Relaxed structures from a DFT study of interstitial H near the interface of amorphous Al2O3 on β-Ga2O3(-201)

They can include metastable forms and reference structures, such as a clean host or a free molecule. Learned potentials proposed many of the starting structures, and made any amorphous part.

A periodic cell (Al48Ga60HO162, charge +1), relaxed in r2SCAN:
271
Lattice="10.5862 0 0 0.3246 10.5813 0 0 0 25.3893" pbc="T T T"
Al 0.463 9.925 0.024
Ga 5.969 8.667 0.123
Ga 3.679 6.645 0.211
Ga 9.882 2.242 0.347
Ga 7.828 0.128 0.413
Ga 1.689 4.223 0.44
O 3.376 4.843 0.83
O 5.447 6.926 0.789
O 7.602 9.063 1.044
O 0.985 2.662 1.096
O 0.399 5.503 1.078
O 4.764 9.932 1.107
O 9.592 0.454 1.182
O 3.881 1.896 1.238
O 6.209 4.004 1.161
O 8.389 6.119 1.166
O 6.653 1.412 1.271
O 2.614 7.673 1.287
O 10.49 8.473 1.31
O 1.85 10.413 1.315
O 8.818 3.368 1.417
Ga 6.454 5.864 2.017
Ga 4.339 3.743 2.079
Ga 2.079 1.582 2.227
Ga 1.041 7.164 2.237
Ga 8.692 8 2.176
Ga 3.215 9.256 2.161
Ga 5.072 0.765 2.406
Ga 7.273 2.877 2.474
Ga 9.382 4.927 2.477
Ga 10.846 10.087 2.623
O 4.942 5.284 3.139
O 2.771 3.186 3.177
O 7.125 7.334 3.161
O 3.318 0.364 3.297
O 5.504 2.503 3.324
O 9.896 6.691 3.262
O 7.667 4.612 3.365
O 2.07 6.015 3.434
O 4.285 8.171 3.428
O 1.493 8.81 3.407
O 0.63 1.051 3.49
O 9.267 9.413 3.457
O 6.449 10.236 3.523
O 8.321 1.75 3.609
O 10.519 3.913 3.581
Ga 3.784 6.476 3.95
Ga 5.989 8.508 4.006
Ga 7.802 0.072 4.131
Ga 10.013 2.242 4.138
Ga 1.659 4.339 4.062
Ga 3.182 0.502 5.147
Ga 9.754 6.855 5.125
Ga 5.368 2.623 5.163
Ga 7.553 4.742 5.207
Ga 1.382 8.932 5.242
O 4.883 0.943 5.729
O 9.254 5.186 5.744
O 7.053 3.059 5.771
O 0.843 7.261 5.752
O 3.062 9.417 5.766
O 2.037 1.695 5.946
O 1.492 4.478 5.935
O 3.664 6.586 5.871
O 5.861 8.675 5.903
O 7.699 0.214 5.975
O 9.864 2.372 5.994
O 4.231 3.804 5.97
O 6.406 5.933 5.96
O 8.607 8.013 5.964
O 10.792 10.138 5.988
Ga 2.645 3.235 6.947
Ga 4.843 5.368 6.939
Ga 4.091 8.325 6.946
Ga 6.262 10.407 6.918
Ga 0.497 1.109 6.98
Ga 8.132 1.987 6.972
Ga 10.272 4.128 6.992
Ga 1.894 6.216 6.956
Ga 7.059 7.447 6.971
Ga 9.233 9.554 6.979
O 9.318 0.76 8.003
O 6.591 1.347 7.973
O 0.906 2.891 7.989
O 8.717 3.535 8.034
O 3.11 5.013 8.001
O 0.348 5.637 8.018
O 5.274 7.09 7.993
O 2.523 7.757 7.97
O 7.459 9.191 7.989
O 4.725 9.861 7.989
O 1.525 0.046 8.226
O 3.67 2.146 8.161
O 5.879 4.285 8.226
O 10.255 8.503 8.233
O 8.067 6.384 8.252
Ga 5.394 2.549 8.523
Ga 3.226 0.464 8.752
Ga 7.567 4.718 8.843
Ga 9.768 6.824 8.793
Ga 1.368 8.939 8.767
Ga 0.769 3.068 9.84
Ga 7.335 9.395 9.841
Ga 9.17 0.946 9.852
Ga 2.966 5.177 9.858
Ga 5.186 7.228 9.853
H 5.079 3.745 10.27
O 0.281 1.388 10.413
O 5.185 2.78 10.444
O 2.474 3.488 10.404
O 6.857 7.718 10.444
O 9.02 9.845 10.422
O 4.711 5.522 10.469
O 5.859 0.051 10.601
O 3.11 0.648 10.617
O 7.998 2.156 10.639
O 10.201 4.274 10.62
O 4.02 8.427 10.618
O 1.255 9.108 10.63
O 7.434 4.927 10.725
O 1.834 6.365 10.665
O 9.67 7.016 10.663
Ga 1.342 0.296 11.611
Ga 4.64 9.997 11.595
Ga 6.508 1.532 11.687
Ga 3.473 2.425 11.668
Ga 8.669 3.698 11.662
Ga 0.262 5.795 11.692
Ga 7.93 6.696 11.707
Ga 2.452 7.9 11.67
Ga 10.093 8.773 11.655
Ga 5.746 4.719 11.983
O 1.967 1.823 12.646
O 4.131 3.989 12.644
O 10.718 10.309 12.63
O 4.753 1.265 12.669
O 8.554 8.22 12.676
O 2.887 9.635 12.659
O 9.701 2.608 12.828
O 6.885 3.337 12.756
O 1.307 4.694 12.837
O 9.119 5.447 12.772
O 6.377 6.223 12.813
O 0.698 7.559 12.782
O 5.692 8.989 12.831
O 7.54 0.473 12.854
O 3.488 6.861 12.931
Ga 9.242 0.922 13.368
Ga 0.807 3.03 13.401
Ga 7.386 9.38 13.44
Ga 2.955 5.184 13.468
Ga 5.127 7.395 13.523
Al 2.784 9.78 14.436
Al 4.664 1.251 14.501
Al 6.902 3.394 14.588
Al 9.14 5.538 14.603
Al 0.565 7.679 14.606
O 4.449 10.195 14.917
O 6.294 1.772 14.985
O 1.291 0.295 15.137
O 8.561 3.91 15.058
O 0.195 6.005 15.105
O 9.089 1.011 15.193
O 0.739 2.96 15.223
O 5.672 4.566 15.198
O 2.171 8.275 15.154
O 3.523 2.349 15.336
O 2.888 5.086 15.268
O 8.013 6.717 15.321
O 5.318 7.42 15.349
O 7.263 9.518 15.27
O 9.986 8.79 15.404
Al 6.436 6.113 15.934
Al 1.855 1.756 16.017
Al 7.298 0.708 16.134
Al 4.063 3.926 16.104
Al 9.641 2.771 16.219
Al 5.564 9.095 16.194
Al 10.5 10.39 16.186
Al 8.465 8.319 16.445
Al 1.356 5.186 16.452
O 7.952 2.317 17.02
Al 2.34 8.347 16.971
O 5.637 0.166 17.06
O 0.106 1.417 17.128
O 10.474 4.209 17.188
O 8.716 10.24 17.25
O 1.503 6.814 17.336
O 6.75 8.106 17.349
O 3.947 9.093 17.256
O 2.647 4.19 17.423
O 6.934 5.269 17.392
O 1.046 9.505 17.445
O 2.606 1.08 17.55
O 5.093 3.532 17.657
O 9.314 7.206 17.708
Al 4.088 0.179 17.926
Al 6.973 3.42 18.095
Al 1.077 0.468 18.296
Al 8.219 5.95 18.368
Al 3.806 4.119 18.725
Al 0.332 7.421 18.703
Al 7.787 0.524 18.851
Al 10.218 4.106 18.924
O 8.464 4.257 18.984
Al 6.621 8.265 19.128
O 6.629 1.914 19.157
O 10.706 5.747 19.559
O 2.1 7.908 19.618
O 4.371 0.448 19.673
O 4.171 5.563 19.661
O 7.482 6.803 19.726
O 4.916 8.34 19.713
O 7.54 9.625 19.725
O 9.145 0.686 19.901
O 0.468 2.868 19.853
O 10.301 8.587 19.926
O 1.171 0.176 19.959
O 3.488 2.936 19.996
Al 3.602 7.175 20.12
Al 5.22 2.065 20.282
Al 1.942 3.061 20.822
Al 4.412 9.713 20.8
Al 10.53 1.271 20.913
Al 1.233 9.106 20.852
Al 9.06 9.594 20.882
O 5.817 3.716 20.966
Al 5.028 5.294 21.34
Al 0.329 5.813 21.311
Al 7.988 6.485 21.4
O 1.666 4.65 21.673
O 9.244 5.228 21.84
O 4.086 6.855 21.804
O 2.914 9.42 21.77
O 8.648 8.021 21.931
O 10.605 10.233 21.928
O 5.405 1.469 21.978
O 1.573 1.818 21.958
O 0.909 7.316 22.003
O 6.407 6.231 22.077
O 5.542 9.31 22.089
O 9.499 2.202 22.243
O 8.146 10.541 22.325
Al 6.162 0.06 22.751
Al 5.612 3.13 22.764
O 4.292 4.399 22.766
Al 5.483 7.633 22.828
Al 8.896 3.728 22.9
Al 9.262 0.638 23.22
Al 2.65 4.746 23.173
O 7.197 3.696 23.493
Al 3.105 9.397 23.56
Al 1.739 1.707 23.68
Al 0.981 7.358 23.736
Al 8.627 8.276 23.681
O 6.918 7.95 23.997
O 3.057 0.519 24.103
O 2.063 3.393 24.156
O 2.195 6.118 24.221
O 9.868 7.027 24.244
O 4.269 8.145 24.194
O 1.528 8.939 24.266
O 0.239 1.016 24.365
O 5.274 2.411 24.411
O 9.757 4.13 24.417
O 9.411 9.715 24.408
O 6.202 10.488 24.508
O 8.26 1.66 24.683
Al 4.491 0.965 25.14
Al 6.826 2.872 25.142
Al 9.586 5.644 25.299

A periodic cell (Al48Ga60HO162, charge -1), relaxed in r2SCAN:
271
Lattice="10.5862 0 0 0.3246 10.5813 0 0 0 25.3893" pbc="T T T"
Al 0.462 9.932 0.025
Ga 5.97 8.678 0.127
Ga 3.679 6.652 0.224
Ga 9.876 2.254 0.345
Ga 7.83 0.144 0.421
Ga 1.688 4.232 0.449
O 3.381 4.848 0.808
O 5.451 6.934 0.777
O 7.612 9.071 1.022
O 0.984 2.663 1.077
O 0.402 5.514 1.062
O 4.766 9.947 1.1
O 9.596 0.469 1.168
O 3.88 1.903 1.231
O 6.199 4.017 1.158
O 8.387 6.131 1.152
O 6.653 1.434 1.255
O 2.604 7.694 1.271
O 10.493 8.491 1.296
O 1.854 10.428 1.301
O 8.796 3.389 1.385
Ga 6.454 5.877 2.027
Ga 4.343 3.757 2.082
Ga 2.083 1.594 2.224
Ga 1.04 7.184 2.248
Ga 8.695 8.023 2.183
Ga 3.211 9.268 2.17
Ga 5.069 0.788 2.422
Ga 7.27 2.896 2.491
Ga 9.371 4.951 2.481
Ga 10.848 10.112 2.621
O 2.764 3.204 3.146
O 4.93 5.305 3.117
O 7.117 7.364 3.137
O 9.892 6.718 3.247
O 3.32 0.377 3.294
O 5.498 2.52 3.323
O 7.659 4.64 3.348
O 2.082 6.017 3.402
O 4.289 8.171 3.4
O 1.496 8.834 3.393
O 9.263 9.455 3.429
O 0.64 1.071 3.477
O 10.525 3.918 3.536
O 6.469 10.248 3.491
O 8.341 1.75 3.572
Ga 3.785 6.485 3.974
Ga 5.983 8.534 4.004
Ga 10.019 2.258 4.142
Ga 1.66 4.349 4.06
Ga 7.802 0.093 4.165
Ga 9.738 6.895 5.137
Ga 3.194 0.516 5.159
Ga 5.37 2.653 5.189
Ga 7.54 4.779 5.216
Ga 1.372 8.954 5.243
O 4.899 0.956 5.695
O 7.076 3.072 5.695
O 9.257 5.207 5.695
O 0.852 7.27 5.685
O 3.065 9.423 5.728
O 1.511 4.451 5.908
O 6.343 5.984 5.853
O 3.642 6.6 5.863
O 8.58 8.113 5.861
O 5.833 8.733 5.878
O 7.686 0.274 5.992
O 2.073 1.698 5.985
O 9.904 2.366 5.975
O 4.236 3.843 5.956
O 10.785 10.146 5.994
Ga 1.91 6.235 6.923
Ga 7.004 7.531 6.866
Ga 0.499 1.121 6.997
Ga 8.096 2.01 6.981
Ga 2.686 3.252 6.986
Ga 10.291 4.135 6.98
Ga 4.875 5.384 6.974
Ga 4.062 8.364 6.962
Ga 9.224 9.558 7.017
Ga 6.242 10.514 6.993
O 8.708 3.526 7.91
O 0.394 5.673 7.903
O 2.493 7.79 7.943
O 9.318 0.754 8.005
O 6.533 1.472 7.994
O 0.923 2.892 8.012
O 3.125 5.018 7.988
O 5.221 7.141 7.963
O 7.438 9.283 7.979
O 4.694 9.91 7.969
O 7.954 6.55 8.08
O 1.526 0.04 8.226
O 3.743 2.202 8.216
O 5.973 4.368 8.231
O 10.215 8.437 8.24
Ga 3.222 0.52 8.764
Ga 5.431 2.705 8.791
Ga 7.721 4.841 8.828
Ga 9.689 6.702 8.819
Ga 1.317 8.93 8.774
H 9.26 5.2 9.384
Ga 5.184 7.244 9.833
Ga 7.356 9.352 9.845
Ga 9.191 0.912 9.858
Ga 0.814 3.019 9.876
Ga 2.979 5.157 9.854
O 0.308 1.333 10.411
O 2.516 3.467 10.406
O 6.866 7.681 10.437
O 9.031 9.818 10.433
O 4.663 5.595 10.45
O 3.12 0.638 10.628
O 8.046 2.118 10.643
O 4.014 8.432 10.62
O 1.259 9.088 10.641
O 6.194 10.564 10.615
O 5.296 2.769 10.662
O 1.824 6.332 10.673
O 9.681 7.041 10.741
O 10.315 4.138 10.826
O 7.413 4.884 10.754
Ga 1.352 0.27 11.63
Ga 6.483 1.528 11.641
Ga 4.643 9.98 11.611
Ga 3.541 2.414 11.666
Ga 8.656 3.654 11.695
Ga 5.707 4.539 11.72
Ga 0.264 5.777 11.724
Ga 7.895 6.629 11.743
Ga 2.458 7.869 11.657
Ga 10.076 8.729 11.677
O 1.977 1.817 12.636
O 10.706 10.276 12.646
O 4.727 1.171 12.719
O 4.138 3.957 12.684
O 8.519 8.178 12.714
O 2.878 9.613 12.672
O 6.924 3.274 12.767
O 9.116 5.416 12.818
O 6.322 6.076 12.758
O 0.706 7.539 12.814
O 7.506 0.453 12.856
O 9.682 2.574 12.9
O 1.309 4.707 12.917
O 5.664 8.928 12.853
O 3.459 6.856 12.965
Ga 9.211 0.884 13.362
Ga 0.808 3.015 13.378
Ga 7.351 9.359 13.422
Ga 2.986 5.156 13.477
Ga 5.154 7.284 13.479
Al 2.792 9.731 14.439
Al 4.666 1.211 14.517
Al 6.884 3.372 14.549
Al 9.138 5.492 14.627
Al 0.569 7.639 14.612
O 6.289 1.755 15.027
O 4.445 10.158 14.962
O 8.534 3.874 15.117
O 0.187 5.978 15.149
O 1.295 0.241 15.156
O 9.077 0.971 15.205
O 0.737 2.915 15.223
O 5.665 4.522 15.229
O 2.171 8.237 15.175
O 2.896 5.061 15.292
O 8.012 6.676 15.348
O 5.328 7.377 15.333
O 7.258 9.491 15.271
O 3.525 2.31 15.361
O 9.991 8.75 15.415
Al 6.426 6.066 15.928
Al 1.856 1.717 16.006
Al 7.309 0.662 16.12
Al 4.065 3.894 16.108
Al 9.645 2.727 16.218
Al 5.564 9.054 16.178
Al 10.5 10.35 16.182
Al 8.46 8.291 16.433
Al 1.363 5.156 16.453
Al 2.346 8.31 16.974
O 5.65 0.124 17.086
O 0.107 1.371 17.134
O 7.977 2.237 17.099
O 10.481 4.171 17.196
O 8.725 10.19 17.247
O 3.951 9.049 17.278
O 2.643 4.163 17.446
O 6.914 5.247 17.412
O 1.514 6.781 17.362
O 6.75 8.08 17.352
O 1.042 9.453 17.466
O 2.606 1.039 17.551
O 5.09 3.502 17.68
O 9.312 7.187 17.717
Al 4.093 0.144 17.924
Al 6.971 3.399 18.101
Al 1.081 0.427 18.29
Al 8.201 5.944 18.368
Al 3.807 4.109 18.733
Al 0.328 7.421 18.694
Al 7.795 0.547 18.811
Al 10.216 4.105 18.924
O 8.462 4.256 18.994
Al 6.628 8.276 19.12
O 6.62 1.914 19.187
O 10.71 5.743 19.564
O 2.104 7.905 19.638
O 4.361 0.442 19.676
O 4.173 5.557 19.668
O 7.479 6.808 19.73
O 4.924 8.337 19.721
O 7.543 9.64 19.712
O 9.144 0.69 19.888
O 0.462 2.873 19.868
O 10.298 8.583 19.928
O 1.168 0.172 19.96
O 3.486 2.937 20.016
Al 3.609 7.172 20.119
Al 5.21 2.062 20.29
Al 1.936 3.066 20.83
Al 4.41 9.71 20.802
Al 10.525 1.274 20.903
Al 1.228 9.102 20.855
Al 9.052 9.608 20.866
O 5.815 3.717 20.981
Al 5.03 5.295 21.347
Al 0.327 5.818 21.311
Al 7.987 6.496 21.4
O 1.665 4.656 21.679
O 9.24 5.237 21.84
O 4.088 6.858 21.806
O 2.913 9.425 21.775
O 8.642 8.033 21.93
O 10.598 10.239 21.921
O 5.391 1.472 21.986
O 1.572 1.819 21.962
O 0.902 7.322 22.007
O 6.408 6.235 22.082
O 5.545 9.313 22.086
O 9.494 2.209 22.235
O 8.142 10.555 22.315
Al 6.16 0.066 22.749
Al 5.61 3.132 22.775
O 4.292 4.407 22.777
Al 5.483 7.639 22.832
Al 8.891 3.733 22.899
Al 9.259 0.644 23.217
Al 2.65 4.754 23.18
O 7.197 3.702 23.5
Al 3.104 9.406 23.564
Al 1.74 1.713 23.685
Al 0.978 7.365 23.74
Al 8.626 8.282 23.682
O 6.916 7.956 23.994
O 3.059 0.527 24.104
O 2.063 3.4 24.155
O 2.194 6.131 24.214
O 9.864 7.031 24.239
O 4.268 8.155 24.189
O 1.524 8.949 24.259
O 0.237 1.021 24.354
O 5.279 2.413 24.415
O 9.763 4.14 24.402
O 9.415 9.721 24.397
O 6.201 10.491 24.502
O 8.261 1.662 24.67
Al 4.495 0.964 25.15
Al 6.828 2.877 25.162
Al 9.584 5.646 25.298

A periodic cell (Al48Ga60HO162, charge -1), relaxed in r2SCAN:
271
Lattice="10.5862 0 0 0.3246 10.5813 0 0 0 25.3893" pbc="T T T"
Al 0.451 9.943 0.035
Ga 5.958 8.693 0.128
Ga 3.666 6.669 0.229
Ga 7.817 0.158 0.425
Ga 9.864 2.265 0.351
Ga 1.678 4.244 0.456
O 3.369 4.865 0.819
O 5.438 6.952 0.781
O 7.598 9.086 1.028
O 0.971 2.675 1.08
O 0.389 5.526 1.069
O 4.752 9.967 1.104
O 9.582 0.48 1.175
O 3.868 1.923 1.24
O 6.19 4.034 1.162
O 8.376 6.143 1.159
O 6.641 1.451 1.26
O 2.595 7.709 1.284
O 10.478 8.504 1.306
O 1.835 10.443 1.32
O 8.787 3.402 1.392
Ga 6.445 5.893 2.026
Ga 4.329 3.773 2.093
Ga 2.06 1.617 2.242
Ga 8.68 8.039 2.189
Ga 3.2 9.289 2.177
Ga 1.024 7.202 2.254
Ga 5.052 0.81 2.43
Ga 7.257 2.911 2.494
Ga 9.364 4.96 2.487
Ga 10.829 10.133 2.638
O 4.922 5.326 3.12
O 7.106 7.377 3.142
O 2.741 3.229 3.152
O 3.3 0.401 3.303
O 5.488 2.542 3.332
O 9.878 6.732 3.255
O 7.651 4.651 3.358
O 2.057 6.036 3.413
O 4.28 8.196 3.407
O 1.473 8.847 3.412
O 9.243 9.469 3.441
O 0.61 1.098 3.493
O 10.516 3.929 3.549
O 6.452 10.27 3.494
O 8.327 1.768 3.582
Ga 3.766 6.506 3.957
Ga 5.979 8.552 4.014
Ga 1.645 4.371 4.086
Ga 7.782 0.116 4.172
Ga 9.992 2.284 4.178
Ga 9.721 6.906 5.138
Ga 3.173 0.548 5.167
Ga 5.351 2.681 5.202
Ga 7.545 4.78 5.223
Ga 1.355 8.972 5.26
O 4.878 0.985 5.708
O 7.07 3.075 5.708
O 9.265 5.21 5.689
O 0.821 7.294 5.733
O 3.049 9.45 5.735
O 3.62 6.61 5.843
O 4.156 3.873 5.874
O 1.463 4.504 5.94
O 6.383 5.988 5.911
O 8.575 8.115 5.889
O 5.859 8.754 5.878
O 7.673 0.286 6.003
O 2.028 1.739 5.958
O 9.838 2.424 6.019
O 10.769 10.197 5.974
Ga 4.823 5.4 6.923
Ga 1.883 6.244 6.948
Ga 7.034 7.515 6.943
Ga 4.065 8.386 6.948
Ga 0.471 1.165 6.995
Ga 2.653 3.277 6.97
Ga 10.226 4.182 7.038
Ga 9.208 9.611 6.982
Ga 6.243 10.495 6.966
Ga 8.066 2.087 7.062
O 5.209 7.189 7.895
O 2.484 7.806 7.928
O 9.3 0.811 8.015
O 6.532 1.425 8.021
O 0.885 2.919 8.005
O 8.641 3.66 8.03
O 5.853 4.199 8.03
O 3.094 5.032 7.99
O 0.365 5.672 8.02
O 7.449 9.239 7.995
O 4.691 9.931 7.955
O 8.198 6.456 8.053
O 1.519 0.085 8.21
O 3.685 2.2 8.198
O 10.259 8.558 8.213
Ga 3.216 0.519 8.76
Ga 5.374 2.625 8.789
Ga 7.43 4.909 8.817
Ga 9.797 6.873 8.797
Ga 1.367 8.982 8.771
H 6.354 5.989 9.307
Ga 5.31 7.108 9.833
Ga 9.221 0.896 9.874
Ga 0.805 3.022 9.869
Ga 2.959 5.128 9.865
Ga 7.377 9.384 9.862
O 0.333 1.334 10.422
O 2.505 3.433 10.418
O 9.078 9.796 10.43
O 5.878 0.007 10.603
O 3.14 0.605 10.623
O 4.558 5.558 10.605
O 6.906 7.788 10.578
O 4.092 8.355 10.6
O 1.291 9.074 10.632
O 8.063 2.075 10.66
O 5.305 2.766 10.654
O 10.257 4.217 10.66
O 1.808 6.33 10.651
O 9.678 6.981 10.665
O 7.537 4.837 10.758
Ga 1.385 0.249 11.633
Ga 2.521 7.834 11.617
Ga 4.679 9.923 11.579
Ga 6.493 1.518 11.661
Ga 3.557 2.389 11.679
Ga 8.7 3.623 11.653
Ga 5.716 4.505 11.737
Ga 0.274 5.756 11.703
Ga 7.919 6.612 11.739
Ga 10.11 8.711 11.681
O 10.736 10.266 12.645
O 4.751 1.151 12.714
O 2.008 1.778 12.655
O 4.16 3.896 12.736
O 6.348 6.044 12.748
O 8.584 8.146 12.73
O 2.908 9.578 12.654
O 6.932 3.251 12.762
O 9.163 5.412 12.807
O 0.707 7.516 12.784
O 7.534 0.423 12.851
O 9.73 2.566 12.857
O 1.329 4.664 12.865
O 5.684 8.918 12.875
O 3.462 6.84 12.983
Ga 9.235 0.879 13.348
Ga 0.846 2.985 13.392
Ga 7.388 9.323 13.414
Ga 3 5.128 13.462
Ga 5.171 7.26 13.462
Al 2.81 9.712 14.422
Al 4.679 1.196 14.51
Al 6.895 3.357 14.544
Al 9.159 5.478 14.615
Al 0.577 7.626 14.588
O 6.305 1.738 15.021
O 4.456 10.145 14.961
O 8.552 3.856 15.101
O 0.209 5.963 15.135
O 1.313 0.223 15.151
O 9.097 0.968 15.193
O 0.754 2.897 15.226
O 5.68 4.507 15.229
O 2.177 8.223 15.159
O 2.898 5.036 15.279
O 8.03 6.657 15.341
O 5.347 7.358 15.32
O 7.279 9.472 15.265
O 3.54 2.291 15.368
O 10.006 8.737 15.406
Al 6.442 6.052 15.922
Al 1.874 1.695 16.008
Al 7.322 0.646 16.111
Al 4.074 3.881 16.104
Al 9.658 2.712 16.217
Al 5.575 9.038 16.166
Al 10.514 10.337 16.174
Al 1.377 5.149 16.449
Al 8.473 8.28 16.426
Al 2.355 8.298 16.957
O 5.665 0.107 17.082
O 0.121 1.356 17.129
O 7.988 2.224 17.099
O 10.492 4.162 17.191
O 8.741 10.182 17.238
O 6.76 8.067 17.347
O 3.961 9.032 17.269
O 2.654 4.16 17.444
O 6.928 5.238 17.409
O 1.527 6.773 17.36
O 1.051 9.437 17.465
O 2.617 1.02 17.554
O 5.099 3.499 17.68
O 9.322 7.182 17.714
Al 4.106 0.126 17.92
Al 6.981 3.395 18.099
Al 1.089 0.412 18.29
Al 8.209 5.942 18.368
Al 3.816 4.108 18.732
Al 0.339 7.424 18.691
Al 7.801 0.548 18.802
Al 10.225 4.104 18.92
O 8.472 4.253 18.992
Al 6.633 8.275 19.114
O 6.626 1.914 19.187
O 10.715 5.744 19.563
O 2.104 7.903 19.644
O 4.368 0.439 19.673
O 4.178 5.557 19.668
O 7.484 6.807 19.728
O 4.928 8.338 19.72
O 7.548 9.64 19.704
O 9.145 0.692 19.888
O 0.466 2.874 19.869
O 10.3 8.584 19.928
O 1.168 0.17 19.963
O 3.488 2.937 20.017
Al 3.612 7.173 20.117
Al 5.213 2.062 20.288
Al 1.939 3.07 20.833
Al 4.409 9.71 20.802
Al 10.526 1.277 20.904
Al 1.227 9.102 20.86
Al 9.052 9.612 20.864
O 5.815 3.719 20.984
Al 5.03 5.298 21.349
Al 0.327 5.823 21.31
Al 7.986 6.502 21.401
O 1.665 4.662 21.681
O 9.239 5.243 21.841
O 4.087 6.862 21.806
O 2.912 9.43 21.779
O 8.638 8.04 21.932
O 10.595 10.244 21.924
O 5.387 1.476 21.987
O 1.57 1.825 21.967
O 0.897 7.328 22.011
O 6.407 6.242 22.084
O 5.545 9.317 22.088
O 9.491 2.215 22.238
O 8.138 10.56 22.317
Al 6.155 0.071 22.753
Al 5.605 3.136 22.776
O 4.287 4.412 22.777
Al 5.479 7.646 22.834
Al 8.886 3.739 22.901
Al 9.255 0.65 23.219
Al 2.646 4.763 23.185
O 7.189 3.71 23.501
Al 3.095 9.417 23.569
Al 1.73 1.725 23.692
Al 0.969 7.375 23.745
Al 8.618 8.293 23.684
O 6.909 7.966 23.998
O 3.049 0.537 24.112
O 2.055 3.412 24.162
O 2.189 6.142 24.219
O 9.856 7.041 24.245
O 4.261 8.167 24.191
O 1.516 8.958 24.268
O 0.229 1.03 24.361
O 5.269 2.422 24.418
O 9.752 4.15 24.407
O 9.406 9.73 24.403
O 6.191 10.502 24.506
O 8.252 1.673 24.674
Al 4.484 0.977 25.158
Al 6.816 2.889 25.165
Al 9.572 5.657 25.304
